First-principles data

r2SCAN gives ZrN [#225] (isotropic in-plane tensile strain, (100) orientation, out-of-plane lattice spacing optimized) (remark: past the first instability in r2SCAN) a frequency of the softest non-translational phonon mode in a small supercell under 10% biaxial strain (negative values denote imaginary modes) of -1.56 THz and a frequency of the softest non-translational phonon mode in a small supercell under 12% biaxial strain (negative values denote imaginary modes) of -1.72 THz.
r2SCAN predicts that HfC [Fm-3m] (in shear on (001) along [110], other stresses relaxed) has a minimum phonon frequency over q-points commensurate with a small supercell at a shear strain of 24.5% (excluding acoustic modes at Γ, imaginary given as negative) of 1.50 THz.